DFT results

TiNbSe4 in C2/m by DFT (LDA) => N(E) within ~0.4 eV of EF 0.479 states/eV per atom
Pt2PdB in Cmcm, (100) facet, 8.4 Å slab by HSE12s (remark: doubtful: it includes the strain energy of another functional's geometry) => surface energy 1.62 J m⁻²
CsBi2F7 in Cmmm by DFT-PBEsol (remark: without LO-TO splitting) => highest phonon wavenumber at q = 0 (without LO–TO splitting) 443 cm-1
PbAt2 in C2/m by rVV10 => calculated largest eigenvalue gap in the neighborhood of the Fermi level 1.315 eV, calculated energy gap between occupied and unoccupied states 1.315 eV
Mg2VI6 in P-31m, neutral I-on-Mg antisite, 27-atom cell by rVV10 (remark: doubtful: the moment doesn't fit the electron count, so bands are partly filled on this k-mesh) => calculated largest eigenvalue gap in the neighborhood of the Fermi level 0.943 eV, calculated energy gap between occupied and unoccupied states 0.000 eV
B20 PtAl by rev-vdW-DF2 (remark: doubtful) => N(E) within ~0.4 eV of EF 0.199 states/eV per atom
SrCdAsI in R-3m, two-dimensional crystal, 1L by rVV10 => CBM depth below vacuum 5.04 eV
HfSnO4 in Pmmm, O-site Cl (next to 1 Hf and 2 Sn), x_Cl = 6.25% by DFT (r2SCAN) => a 3.251 Å, b-axis lattice constant 6.803 Å, c-axis lattice parameter 7.107 Å, mean dopant–neighbour distance over the 3 closest atoms 2.422 Å, relative change in volume per atom 6.072 %
Sc3BC3 in P4/mmm, neutral Sc vacancy (6-fold site), 28-atom host supercell by DFT-PBEsol => N(E) within ~0.4 eV of EF 0.249 states/eV per atom
BaAsF in Cmcm, (110) facet, 8.5 Å slab by optB88-vdW (remark: doubtful) => N(E) within ~0.2 eV of EF 0.349 states/eV per atom
MgCuAgGeO4 in I-4 by DFT (r2SCAN) => ΔHf -1.51 eV/atom
Cd3Hg3SeTe5 in Cm by TM => calculated energy gap between occupied and unoccupied states 0.015 eV